Calculated properties

DFT (PBE) gives a (11-20)-oriented BiNbLi2O6 surface (R-3) (10.4-Å-thick slab) an E_vac − E_CBM of 6.2 eV.
rev-vdW-DF2 predicts that a (1 1 0)-oriented Al2CuTi surface (P4/mmm) (6.0-Å-thick slab) (remark: doubtful: it includes the strain energy of another functional's geometry) has a surface energy γ of 1.6 J/m².
DFT (PBE) gives a neutral selenium-on-indium antisite defect (next to 4 Se and 2 Te) in In2TeSe (P4/mmm) (cell size N_atoms = 32) a mean outward NN displacement Δr around the defect of 0.128 Å and a maximum change in position of a host atom of 0.329 Å.
DFT (PBE) gives CuAgCl2 (P3m1) a unit-cell edge length a of 3.938 Å, a c of 6.913 Å, a calculated density of 4.334 g/cm3, a mean distance to the closest neighbouring atom of 2.392 Å and a shortest interatomic distance of 2.311 Å.
vdW-DF-cx predicts that a neutral vacancy on the molybdenum sublattice in molybdenite (MoS2) (P63/mmc) (cell size N_atoms = 24) (remark: doubtful: the moment doesn't fit the electron count, so bands are partly filled on this k-mesh) has a calculated ε(lowest unoccupied) − ε(highest occupied) of 0.000 eV.
DFT (PBE) gives a (0 1 0)-oriented RbBSe3 surface (P21/c) (12.3-Å-thick slab) a valence band maximum below the vacuum level of 3.8 eV.
revPBE+D3(BJ) gives a (0 1 0)-oriented CuAgS surface (Cmcm) (13.5-Å-thick slab) an E_vac − E_CBM of 4.4 eV.
DFT-LDA predicts that a neutral As vacancy (site 2 of 4) in Ga5As4Sb (Cm) (30-atom cell) has a calculated ε(lowest unoccupied) − ε(highest occupied) of 0.000 eV.
DFT (PBE) gives Al4SbAs2P (P-42m) (remark: doubtful) a static εr of 12.
r2SCAN meta-GGA predicts that nitrogen-site oxygen (next to 2 Hf and 4 Ti) in Ti4HfN5 (C2/m) (1 of 15 replaced) has a DOS within ~0.4 eV of EF of 0.409 states/eV per atom.
PBE+D3(BJ) gives a (0 1 0)-oriented LiC surface (Immm) (21.7-Å-thick slab) a calculated bandgap of 2.6 eV.
r2SCAN meta-GGA predicts that InNaSi2O6 clinopyroxene (remark: doubtful: it includes the strain energy of another functional's geometry) has a formation energy of -2.7 eV atom⁻¹.